First-principles data

According to r²SCAN, GeSi2 (P42/ncm, #138) has a volume per atom of 21.5 Å3/atom.

According to an index that was given by hand, BiWSbO6 (Pca21) (gap: HSE06, wavelength: 193, period: 100, width: 30, height: 150) (remark: with an index that was given by hand) has a WGP extinction ratio at 193 nm of 45.0 dB, a WGP transmission T (λ = 193 nm) of 28 %, a film refractive index at 193 nm of 2.25 and an extinction coefficient k of the film at 193 nm of 1.11.

According to PBE0, rhombohedral Ca3SiO5 has a calculated electronic band gap of 5.58 eV.

According to r²SCAN, the (110) surface of Bi4In8Ga4O21 (Cm) has a surface energy γ of 1.01 J/m².

According to r²SCAN, BO (P21/c, #14) has an E_form of -1.86 eV atom⁻¹.

According to r²SCAN+rVV10, zinc-blende GeC (F-43m, #216) (temperature: 300) has a phonon thermal conductivity along the c axis at 300 K from r2SCAN Boltzmann transport calculations of 290.98 W m-1 K-1.

At the r²SCAN level, BaBi4Ti2Sn2O15(111) (Cmc21, #36) (remark: may be polar) shows a surface energy γ of 0.99 J/m².

According to r²SCAN+rVV10, MgCd3Se4 (P-43m, #215) has an elastic shear modulus of 15 GPa and a modulus of elasticity in tension of 41 GPa.

According to HSE, Si2OBr6 (Pa-3, #205) has an E_form of -1.25 eV atom⁻¹.

At the HSE level, NaGaSnP2 (R3m, #160) shows an E_form of -0.39 eV atom⁻¹.

According to r²SCAN+U+rVV10, CuNOF4 (I4cm) has a volume per atom of 12.9 Å3/atom.

According to r²SCAN, Li2HfPt2Au(111) (P4/mmm, #123) has a workfunction of 3.80 eV.

According to r²SCAN, the (11-22) surface of Al2Ti3Si2O13 (P31m) has a surface energy γ of 1.34 J/m².

According to r²SCAN+rVV10, InSe2 (C2/m, #12) has an elastic shear modulus of 15 GPa and a modulus of elasticity in tension of 39 GPa.

According to Boltzmann equation in r²SCAN+U, with O's mass set to 4, CuO (P42/mmc, #131) (temperature: 300, mass of: O, mass: 4.0) (remark: without scattering by spins) has a b-axis κL at 300 K (r2SCAN+U, phonon BTE, one element's mass altered) of 99.89 W m-1 K-1 and a r²SCAN+U Boltzmann transport lattice thermal conductivity κ_lat along c at 300 K with one element assigned a different mass of 49.05 W m-1 K-1.

According to r²SCAN+rVV10, Zn4Ga2Te5 (I41/amd, #141) has a calculated Kane energy at the minimum direct band gap of 1.40 eV.

At the r²SCAN level, PdGe2O6 (Pbcn, #60) shows a max. principal κL (300 K, BTE, r2SCAN) of 29.72 W m-1 K-1.

According to r²SCAN, Zn3InPSe3 (R3m) has a clamped-ion permittivity ε∞ computed with the r2SCAN functional of 7.16.

At the r²SCAN level, Tl2Si2O5(0001) (R32, #155) shows a valence band maximum below the vacuum level of 5.26 eV.

At the r²SCAN level, Sr2AuScO4 (Imma) shows a total magnetic moment per atom of 0.00 Bohr magnetons per atom.

According to r²SCAN+U, Ag4Ni3O8 (C2/m, #12) has a maximum local moment m_max of 1.05 Bohr magnetons, a spontaneous magnetization of 0.00 T, an unsigned degree of spin polarisation at EF of 81 % and an energy advantage of parallel spin alignment over the best alternative arrangement of 33 meV per magnetic atom.

According to r²SCAN+rVV10, Li2BeSnTe4 (Pm, #6) has a calculated electronic band gap of 0.00 eV.

According to HSE, LiCu2TaTe4 (P-42m, #111) has a calculated direct gap Eg^dir of 2.08 eV.

According to r²SCAN+rVV10, Pt2SeS (P42/mcm, #132) has a volume per atom of 19.9 Å3/atom.